Q: What does r²SCAN give for Co5MnSe8 (F-43m)?
A: The elastic constant (C11) is 137 GPa, the elastic constant (C12) is 64.1 GPa and the elastic constant (C44) is 49.4 GPa.

Q: What does r2SCAN+rVV10 give for SmYbSe3 (Cmcm)?
A: The resistivity times mean free path along worst axis is 364 ×10⁻¹⁶ Ω m².

Q: What does r²SCAN give for WCo2 (P63/mmc)?
A: The energy of formation is 0.08 eV per atom.

Task: estimate the r2SCAN+rVV10 result for Cs2MnS2 (Ibam).
Answer: electron mass (along c) 0.62 m_e, electron mass (along b) 0.78 m_e and electron mass (along a) 1.3 m_e

Q: What does r2SCAN+rVV10 give for Ba4SrTe5 (R-3m)?
A: The hole mass (in the ab plane) is 0.70 m_e and the hole mass (along c) is 0.80 m_e.

Task: estimate the r²SCAN result for TiCrIr2B2 (P-62m).
Answer: net moment 0.11 μB per atom
Measurements on TiCrIr2B2 (phase not stated) find a saturation moment per atom of 0.0083 μB (2 K, at 5 T).

Task: estimate the r²SCAN result for HoAlGe (Cmcm).
Answer: volume 19.9 Å³ per atom

Task: estimate the r2SCAN+rVV10 result for C12H8CdCl2N2 (C2/c).
Answer: distance to the next valence band 0.04 eV

Task: estimate the r2SCAN+rVV10 result for Bi2InTe4 (R-3m).
Answer: states at the Fermi level 0.47 per eV per atom

Task: estimate the r2SCAN+U+rVV10 shifted to the HSE06 gap result for Mn2SnCl6 (P-31m).
Answer: refractive index at 589 nm (across c) 2.06 and refractive index at 589 nm (along c) 2.07

Q: What does r²SCAN give for SrCaAgGa (F-43m)?
A: The mean Bader basin volume (Sr) is 20.1 Å³, the mean Bader basin volume (Ca) is 15.9 Å³, the mean Bader basin volume (Ag) is 35.1 Å³ and the mean Bader basin volume (Ga) is 37.3 Å³.

Q: What does r²SCAN give for Sc3Co2Pt (P4/mmm)?
A: The net moment is 0.15 μB per atom.

Task: estimate the r²SCAN result for LaRhPtIn (P-3m1).
Answer: mean Bader charge (La) 1.54 e, mean Bader charge (Rh) -0.86 e, mean Bader charge (Pt) -1.13 e and mean Bader charge (In) 0.44 e

Q: What does HSE06 give for Sr2PdTiO6 (I4/m)?
A: The calculated least direct gap is 2.33 eV and the calculated band gap with spin-orbit coupling is 2.27 eV.

Task: estimate the r²SCAN result for LaAu5S4 (P-1).
Answer: bulk modulus 32 GPa

Task: estimate the r²SCAN result for PdF4 (Fdd2).
Answer: hole mass (along b) 6.7 m_e, hole mass (along c) 11 m_e and hole mass (along a) 11 m_e